Computed values

PBEsol+D3(BJ) gives a two-dimensional structure of monoclinic ordered Cd0.75Hg0.25Cl1.25Br0.75 (#8) (1 layer) an E_vac − E_CBM of 4.68 eV. PBE+D3 predicts that chalcopyrite CdSiAs2 (I-42d) has an E_form of -0.15 eV/atom. Experiment gives it a formation enthalpy of -74.5 kJ/mol. GGA-PBE predicts that a two-dimensional structure of ReMo2WS8 (remark: doubtful) has an electronic density of states near the Fermi level (within about 0.4 eV) of 0.357 states/eV per atom. PET-MAD-S 1.6 (machine-learned potential) predicts that a (010)-oriented surface of orthorhombic LiBC5 (#38) (11.5 Å film) has a surface energy σ of 3.59 J/m2. GGA-PBE gives monoclinic Ga2S3 (Cc) a mean interatomic distance between sulfur and its 2 nearest neighbouring atoms of 2.306 Å. GGA-PBEsol gives a neutral gallium-site vacancy (VGa) in CuAu-I ordered In0.5Ga0.5As (32-atom cell) an average outward displacement of the defect's nearest neighbors of -0.303 Å and a maximum host-atom displacement of 0.316 Å. GGA-PBE predicts that a (010)-oriented surface of orthorhombic CoFe (#65) (12.1 Å film) has a surface energy σ of 2.27 J/m2. HSEsol predicts that a (11-20)-oriented surface of hexagonal AlY2ScO6 (#187) (5.3 Å film) has a calculated lowest direct band-gap energy E_dir of 4.350 eV. SevenNet-0+D3(BJ) (machine-learned potential) gives a neutral cesium-site vacancy (VCs) in rock-salt CsF (32-atom cell, F-rich) an E_f of -1.49 eV. r2SCAN+D3(BJ) predicts that monoclinic ordered Hf0.5Zr0.5Si0.5Ge0.5O4 (#6) has a calculated E_gap of 4.50 eV. HSE gives orthorhombic ordered Ge1.5Si1.5N4 (#44) a calculated maximum gap around the Fermi energy of 3.323 eV and a calculated energy separation between the highest filled and lowest empty states of 3.323 eV. GW (G0W0@PBE) predicts that monoclinic GaAl2Li3O6 (#12) has a calculated E_gap of 7.83 eV.